According to r2SCAN+U, trigonal Ca4U2O9 in P-3c1, No. 165 has a uranium 6d occupation number per atom of 1.7, a normalized first moment of the occupied U 6d projected density of states about the VBM of -3.73 eV, a uranium 5f occupation number per atom of 2.5, a normalized first moment of the occupied U 5f projected density of states about the VBM of -1.56 eV, an oxygen 2p occupation number per atom of 4.9 and a normalized first moment of the occupied O 2p projected density of states about the VBM of -2.71 eV.
At the r2SCAN+rVV10 level, orthorhombic KCa2Cd2Sb3 in Pnma, No. 62 shows a theoretical direct band gap of 0.34 eV and a theoretical E_g (with SOC) of 0.15 eV.
According to r2SCAN, TaMn2Pd8 in C2/m has a maximum spin moment within an atomic sphere of 4.14 Bohr magnetons.
According to r2SCAN+rVV10, RhIn6Sb2 in P-62m has a mean Bader basin volume V_Bader of Rh of 21.3 Å3, a mean Bader basin volume V_Bader of In of 22.6 Å3 and a mean Bader basin volume V_Bader of Sb of 31.2 Å3.
At the r2SCAN level, MgZr3Mn2 in P4/mmm shows a μ_0M_s of 0.50 T and a Fermi-level spin polarization of 17 %.
At the r2SCAN level, orthorhombic LiBaLaS3 in Pnma, No. 62 shows a ΔE_hull of 0.0 meV per atom, a cohesive energy E_c of 5.01 eV atom⁻¹ and a crystallographic density D_x of 4.32 g cm⁻³.
At the r2SCAN+U+rVV10 level, cubic Li4MnBr6F in F-43m, No. 216 shows a mean Bader basin volume V_Bader of Li of 3.7 Å3, a mean Bader basin volume V_Bader of Mn of 10.8 Å3, a mean Bader basin volume V_Bader of Br of 39.2 Å3 and a mean Bader basin volume V_Bader of F of 19.8 Å3.
At the r2SCAN level, SrPaS3 in Pnma shows a b-axis hole effective mass of 11 m_e and a m_h* along a of 13 m_e.
According to r2SCAN, tetragonal CuAg3Au4 in I4/mmm, No. 139 has an ε_2 at 0.5 eV excluding the intraband (Drude) term of 23, an ε_2 at 0.75 eV excluding the intraband (Drude) term of 11, an ε_2 at 1 eV excluding the intraband (Drude) term of 10, an ε_2 at 1.25 eV excluding the intraband (Drude) term of 6.6, an ε_2 at 1.5 eV excluding the intraband (Drude) term of 2.9 and an ε_2 at 2 eV excluding the intraband (Drude) term of 2.2.
According to r2SCAN+rVV10, orthorhombic Ba2MnTeSe2 in Pnma, No. 62 has a m*_DOS (electrons) of 0.63 m_e, a conduction-band effective DOS at 300 K of 1.2e+19 per cm³, a separation between the lowest conduction band and the next one of the same spin of 0.10 eV, a hole effective mass of 1.1 m_e, a DOS effective mass m*_DOS (holes) of 1.1 m_e and an effective density of states for holes at T = 300 K of 2.9e+19 per cm³.
At the r2SCAN level, tetragonal SrCl2F8 in I422, No. 97 shows a m*_DOS (electrons) of 1.7 m_e, a conduction-band effective DOS at 300 K of 5.8e+19 per cm³, an energy offset of the second conduction band from the first of 0.19 eV, a hole effective mass of 42 m_e, a DOS effective mass m*_DOS (holes) of 25 m_e and an effective density of states for holes at T = 300 K of 3.2e+21 per cm³.
According to r2SCAN, tetragonal Ni8In in I4/mmm, No. 139 has a net magnetization of 0.5 μB per atom.